Tl2Au [I4/mcm, #140] by GGA-PBEsol => density of states within about 0.2 eV of the Fermi level 0.393 states/eV per atom
cubic TiH2 by optB88-vdW => density of states within about 0.2 eV of the Fermi level 0.596 states/eV per atom, mean Fermi velocity 1.878 10⁵ m/s
TiGe2, (010) surface slab, about 11 Å thick, with Si for the outermost Ge by GGA-PBEsol => density of states within about 0.2 eV of the Fermi level 0.537 states/eV per atom
rutile-type CrO2(100) slab, 4.4 Å film by GGA-PBEsol => density of states within about 0.2 eV of the Fermi level 0.345 states/eV per atom, spin polarisation near the Fermi level 100 %, largest spin moment on one atom 1.627 μB
Na(0001) slab [P63/mmc, #194], 6.2 Å film by r2SCAN+D3(BJ) => density of states within about 0.2 eV of the Fermi level 0.460 states/eV per atom
ordered ThSi0.5Ge0.5(010) slab [Pmc21, #26], 11.7 Å film by GGA-PBEsol => density of states within about 0.2 eV of the Fermi level 0.907 states/eV per atom
HfTe2 [P-3m1, #164], nanosheet, 1 layer by GGA-PBEsol => density of states within about 0.2 eV of the Fermi level 0.254 states/eV per atom
GaCuTe2(11-20) slab [R-3m, #166], 6.0 Å film by rSCAN => density of states within about 0.2 eV of the Fermi level 0.669 states/eV per atom